DFT results

Compound & Theory & Crystal density [g/cc] & Energy relative to competing phases [meV per atom] & Energy of cohesion [eV per atom] & DOS at E$_{F}$ [per eV per atom] & lab value \\
\hline
bcc Hf & r2SCAN & 13.38 & 208 & 6.15 & 1.79 & density 12.61 g/cm³ (bcc, 2273 K); Hf (P63/mmc): cohesive energy 6.35 eV per atom (sublimation energy) \\